{"compound": "diffusion of the pair of substitutional B and a vacancy on Si sites along the (112)[1-10] symmetric tilt grain boundary in C11b WSi2", "method": "DFT-r2SCAN", "remark": "not checked against measurements", "segregation energy from the same defect in bulk WSi2 (negative if bound) [eV]": -3.12}